When magnesium zinc sulfide (MgZn₅S₆) [Cm, No. 8] is calculated with PW91, the computed largest energy gap near the Fermi level is 2.150 eV and the computed occupied-unoccupied gap is 2.150 eV.